Computed values

## La2SbSe in P4/mmm, tetragonal
GGA-PBEsol results
remark: without LO-TO splitting
top zone-centre optical mode: 173 cm⁻¹

## La3YSc4Sb4 in I4mm, tetragonal
PET-MAD-S 1.6 (machine-learned potential) results
remark: without LO-TO splitting
top zone-centre optical mode: 237 cm⁻¹

## FeTaCSe2 in P3m1, trigonal
rev-vdW-DF2 results
formation energy per atom: -0.47 eV per atom

## BaSrC2O6 in Pm, monoclinic
r2SCAN meta-GGA results
volume per atom: 14.5 Å³ per atom